## (113) Hf5Co surface (space group Cmcm, orthorhombic), without spin polarization
DFT-r2SCAN results
work function: 3.65 eV

## (121) Ti3Ni4As4 surface (space group Immm, orthorhombic)
DFT-r2SCAN results
work function: 4.48 eV

## (113) Sc2CuSi3 surface (space group Fmmm, orthorhombic)
DFT-r2SCAN results
work function: 4.21 eV

## (112) MnAl3 surface (space group I4/mmm, tetragonal)
DFT-r2SCAN results
work function: 4.25 eV

## (10-12) hexagonal dinickel silicide surface, without spin polarization
DFT-r2SCAN results
work function: 4.97 eV
measured: Ni2Si (Pnma): work function = 4.94 eV

## (130) CrB-type nickel monoboride surface, without spin polarization
DFT-r2SCAN results
work function: 5.32 eV

## (01-12) Au2ZnGa2 surface (space group P-3m1, trigonal)
DFT-r2SCAN results
work function: 4.59 eV

## (201) CaNi3Zn2 surface (space group Cmmm, orthorhombic), without spin polarization
DFT-r2SCAN results
work function: 3.89 eV